Calculated properties

Q: What does AFQMC give for InBr2I in C2/m?
A: The E_coh is 2.156 eV/atom.